DFT results

We ran DFT (PBEsol) on As substituting for Ge in Fe4IrCoGe2 (space group P-4m2) (on 1 of 8 sublattice sites) and found that its substitutional energy is 0.64 eV.